DFT results

DD-PBE0 on HSE06 geometries run on ordered Hf0.5Zr0.5O2 in No. 7, Al_Zr defect, polar orthorhombic phase, Hf and Zr in alternate (001) planes, charge 0, spin 1/2, about C1 symmetry, nucleus: Hf with 7 O at 2.01 to 2.35 Å, 2.35 Å from the atom with the most spin (remark: a lower, rearranged state exists) finished: site spin magnetisation (Voronoi-cell integration) = -0.007 electrons